With rev-vdW-DF2, we obtain for AlCl3 adsorbed on Al-terminated θ-CuAl2(001) precovered with 2.2 Me-amd per nm² (1.83 nm² cell, Me-amd: N,N'-dimethylacetamidinate) (remark: the layer has a lower arrangement that the search missed) a shortest bond from adsorbate Al to surface Al of 2.57 Å, a shortest bond from adsorbate Cl to surface Al of 2.44 Å and a longest Al-Cl bond length within the adsorbate of 2.32 Å.

Calculations on Al(CH3)Cp adsorbed on Al-terminated D023-ZrAl3(110) with rev-vdW-DF2 (remark: some starts fell apart, so it may be short-lived) yield a shortest bond from adsorbate Al to surface Al of 2.82 Å, a shortest bond from adsorbate Al to surface Zr of 2.86 Å, a shortest bond from adsorbate C to surface Al of 2.31 Å, a longest Al-C bond length within the adsorbate of 2.52 Å and a longest C-C bond length within the adsorbate of 1.45 Å.

With rev-vdW-DF2, we obtain for Al(CH3)3 on the (110) surface of molybdenum precovered with 14.3 aluminum atoms per nm² (1.12 nm² surface supercell) (remark: an adsorbed state may be short-lived) a shortest bond from adsorbate Al to surface Al of 2.90 Å and a longest Al-C bond length within the adsorbate of 2.01 Å.

Calculations on Al(CH3)3 on the (111) surface of rhodium precovered with 11.9 aluminum atoms per nm² (1.01 nm² surface supercell) with rev-vdW-DF2 (remark: an adsorbed state may be short-lived; the search may have missed a lower arrangement of the layer) yield a shortest bond from adsorbate Al to surface Al of 3.05 Å and a longest Al-C bond length within the adsorbate of 2.00 Å.

Calculations on AlHCp adsorbed on Al-terminated Ni2Al3(10-11) with rev-vdW-DF2 yield a shortest bond from adsorbate Al to surface Al of 2.60 Å, a shortest bond from adsorbate C to surface Al of 2.06 Å, a shortest bond from adsorbate H to surface Al of 1.75 Å, a longest C-C bond length within the adsorbate of 1.56 Å, a Al-C bond length within the adsorbate of 2.00 Å and a Al-H bond length within the adsorbate of 1.81 Å.

Calculations on Al(iPr-amd)(C2H5) adsorbed on the aluminum-terminated NiAl(100) slab (iPr-amd: N,N'-diisopropylacetamidinate) with rev-vdW-DF2 yield a shortest bond from adsorbate Al to surface Al of 2.51 Å, a shortest bond from adsorbate C to surface Al of 2.07 Å, a shortest bond from adsorbate N to surface Al of 2.01 Å, a longest Al-C bond length within the adsorbate of 2.52 Å, a longest C-C bond length within the adsorbate of 1.54 Å and a Al-N bond length within the adsorbate of 1.99 Å.